Simulation summary

compound & symmetry & case & method & Seebeck coefficient at 600 K and a carrier concentration of 1e+18 cm⁻³ [uV/K] & Seebeck coefficient at 600 K and a carrier concentration of 1e+19 cm⁻³ [uV/K] & Seebeck coefficient at 600 K and a carrier concentration of 1e+20 cm⁻³ [uV/K] & Seebeck coefficient at 600 K and a carrier concentration of 1e+21 cm⁻³ [uV/K] \\
\hline
HfN$_{2}$OZr & I4mm & valence-band holes & r²SCAN + SOC & 743 & 545 & 347 & 151 \\
CuO$_{2}$Rb$_{3}$ & P2$_{1}$/c & conduction-band electrons & HSE06 + SOC & -540 & -343 & -161 & -32 \\
Tl2TiO3 & Pnma & holes & r²SCAN + SOC & 776 & 577 & 378 & 172 \\
Ca2NI & P63/mmc & holes & HSE06 + SOC & 572 & 377 & 209 & 129 \\